Simulation summary

triclinic BrClGe2O2Zn [P-1]; GAM (remark: doubtful: it includes the strain energy of another functional's geometry); energy of mixing from Ge2ZnO2Cl2 and Ge2ZnO2Br2 in the C2/m structure 0.561 meV/atom
tetragonal ordered Mg0.5Cd0.5Se [I-42d]; PBEsol+D3(BJ); hole mass (harmonic mean over directions) 0.343 m_e
monoclinic La6S2SeTe3(010) surface [C2/m], thickness t = 19.3 Å; EV93; work function 2.15 eV
triclinic HgS2Sn(100) surface [P-1], thickness t = 7.5 Å; HSE; density of states within about 0.2 eV of the Fermi level 0.215 states/eV per atom